Computed values

When BaLaIn4 (F-43m) is calculated with r²SCAN, the ε′(633 nm) is -0.99 and the optical dielectric constant (imaginary part, 633 nm) is 18. When Ni₅MnTe (P4/mmm) is calculated with r²SCAN, the mean imaginary dielectric constant ε₂ due to interband transitions at wavelengths of 800 to 2500 nm is 58. We ran r²SCAN+U on MnFe5(PO4)6 (P1) and found that its modulus of rigidity (G) is 42.1 GPa, its Young's modulus is 116 GPa, its negative ratio of transverse to axial strain is 0.37, its ρ_calc is 3.51 g/cc, its bulk modulus of elasticity is 148 GPa and its universal anisotropy index (5G_V/GR + KV/KR − 6) is 1.9. When Y₂BaGeN₄ (Cmcm) is calculated with r²SCAN + SOC, the spin splitting of the valence band is 0.00 meV, the valence-band spin-splitting coefficient α is 0.00 eV Å, the spin splitting ΔCB is 0.00 meV and the spin-splitting coefficient αCB is 0.00 eV Å.